Simulation summary

Q: What does r2SCAN+D3(BJ)-ATM give for Ba5SrS6 (C2/m, No. 12)?
A: The formation energy is -2.51 eV per atom.

Task: estimate the DFT-r2SCAN result for Cd substituting for Bi (5-fold site) in Ba2SrPd4Bi3 (C222) (1 in 9).
Answer: density of states within about 0.4 eV of the Fermi level 0.413 states/eV per atom

Task: estimate the DFT (LDA) result for MgCdZnSe3(11-20) (P3m1, No. 156) (10.4 Å thin film) (remark: doubtful: it includes the strain energy of another functional's geometry).
Answer: surface energy 0.46 J/m²

Task: estimate the WC result for Pb3Sn2S3Se2 (I4mm, No. 107) (remark: doubtful: the gap is so narrow that the bands may be inverted).
Answer: electron effective mass 0.29 electron masses

Q: What does HISS give for tetragonal LiYF4(001) (10.7 Å thin film) (remark: doubtful: it includes the strain energy of another functional's geometry)?
A: The surface energy is 0.76 J/m².

Task: estimate the DFT-HSE06 result for FeNb2O6 (C2/m, No. 12).
Answer: mean distance from Nb to its 4 nearest neighbours 1.891 Å

Task: estimate the DFT (LDA) result for V8Zn (I4/mmm, No. 139).
Answer: density of states within about 0.4 eV of the Fermi level 1.267 states/eV per atom

Task: estimate the DFT-HSE06 result for InGa4AlAs3N3 (P1, No. 1).
Answer: calculated band gap 0.58 eV

Task: estimate the PBEsol+DMFT result for La3Cr2N6 (I4/mmm, No. 139).
Answer: largest lasting moment of a d shell in the paramagnet 0.638 μB, largest instantaneous moment of a d shell 1.932 μB and mass enhancement of the quasiparticles 1.488

Q: What does r2SCAN+D3(BJ)-ATM give for Zr2Au2AlGa (P-4m2, No. 115)?
A: The volume is 20.5 Å³ per atom.

Q: What does DFT-PBEsol give for YPt2Zn (P4/mmm)?
A: The lattice constant a is 3.433 Å and the lattice constant c is 5.881 Å.

Q: What does HSEsol give for 4Hb-TaS2?
A: The density of states within about 0.4 eV of the Fermi level is 0.428 states/eV per atom.

Q: What does SCAN+rVV10 give for CoNi2Al4 (R-3m, No. 166) (remark: doubtful: it includes the strain energy of another functional's geometry)?
A: The formation energy is -0.70 eV per atom.

Q: What does rev-vdW-DF2 give for Pb2CdS3 (Imm2, No. 44) (remark: doubtful: it includes the strain energy of another functional's geometry)?
A: The formation energy is -0.63 eV per atom.

Task: estimate the PBEsol+SOC result for quadruple perovskite YMn3Al4O12 (remark: not the ground state).
Answer: magnetic moment 0.60 μB per atom

Q: What does mBEEF give for TaPd2Zn(110) (P4/mmm, No. 123) (6.0 Å thin film)?
A: The density of states within about 0.2 eV of the Fermi level is 0.584 states/eV per atom.

Q: What does r2SCAN+SOC give for YAg8 (I4/mmm, No. 139)?
A: The density of states within about 0.2 eV of the Fermi level is 0.395 states/eV per atom.

Q: What does HSE06+D3(BJ) give for ScSiSe3 (R-3, No. 148)?
A: The calculated band gap is 2.03 eV.

Q: What does DFT-r2SCAN give for S substituting for O (site 5 of 7) in LaTi3O7 (P21/m) (1 in 28)?
A: The substitution energy is 3.87 eV.

Q: What does MS-PBEl give for Ru substituting for Co in B2 CoAl (Pm-3m, No. 221) (1-in-16 replacement)?
A: The density of states within about 0.4 eV of the Fermi level is 0.355 states/eV per atom.

Task: estimate the r2SCAN+D3(BJ) result for K substituting for Rb in vacancy-ordered double perovskite Rb2PtCl6 (Fm-3m) (1 in 8) (remark: doubtful: it includes the strain energy of another functional's geometry).
Answer: substitution energy 0.16 eV

Q: What does DFT-r2SCAN give for a neutral Se vacancy in PtBi2Se (R-3m, No. 166) (28-atom supercell)?
A: The density of states within about 0.4 eV of the Fermi level is 0.476 states/eV per atom.

Task: estimate the DFT-HSE06 result for the (110) surface of V3CoNi2 (P4/mmm) (7.1 Å film) (remark: doubtful: it includes the strain energy of another functional's geometry).
Answer: surface energy 2.90 J/m²

Task: estimate the LAK result for a neutral Sc-on-Y antisite defect in YSc2N3 (P-3m1, No. 164) (24-atom supercell).
Answer: density of states within about 0.4 eV of the Fermi level 0.008 states/eV per atom